DFT results

With r2SCAN molecular dynamics, we obtain for the recoil ejection of N from the surface of initially clean Mo(110) with 7.2 N atoms added per nm² (outermost N atom with 3 N-Mo bonds to the surface, 6.784 eV recoil along the outward surface normal, 0.84 nm² cell, 0 K, single trajectory) a surface-normal KE of N (t = 5.86 fs) of 4.75 eV, a surface-normal KE of N (t = 13.96 fs) of 1.81 eV, a surface-normal KE of N (t = 27.21 fs) of 0.72 eV, a surface-normal KE of N (t = 44.06 fs) of 0.39 eV and a surface-normal KE of N (t = 69.32 fs) of 0.26 eV.